With DFT-LDA, we obtain for an Y3NiGa3Si2(10-10) slab (P-62m) (d_slab = 17.6 Å) a near-Fermi-level density of states (DOS, window half-width ≈ 0.2 eV) of 0.449 states/eV per atom.
Calculations on Sr2UCu2S5 (C2/m) with GGA-PBEsol yield a formation enthalpy of -1.40 eV atom⁻¹.
With HSE12s, we obtain for a substitutional Ti impurity at the Mo site (site 3 of 3) in Ta6WMo5 (C2/m) (1-in-10 replacement) a near-Fermi-level density of states (DOS, window half-width ≈ 0.4 eV) of 0.675 states/eV per atom.
Calculations on Ca3Zn2Ga (P-3m1) with WC (remark: doubtful: it includes the strain energy of another functional's geometry) yield a formation enthalpy of -0.30 eV atom⁻¹.
Calculations on Zn3CdS4 (Pm) with SCAN+rVV10 (remark: doubtful: it includes the strain energy of another functional's geometry) yield an alloy formation enthalpy from the R3m parent compounds CdS and ZnS of 19.48 meV/atom.
With vdW-DF, we obtain for Hf2Ni2BiSb (C2/m) (remark: doubtful: it includes the strain energy of another functional's geometry) a formation enthalpy of -0.32 eV atom⁻¹.
Calculations on PtAgCu2 (I4/mmm) with GGA-PBEsol yield a cell volume per atom of 13.6 A^3/atom.
Calculations on the (110) surface of Ti2NbC (C2/m) (10.3 Å film) with PET-OMat-S (machine-learned potential) yield a specific surface energy of 1.88 J m⁻².